* TaInO3 (C2/m): HSE06 calculated Eg 2.42 eV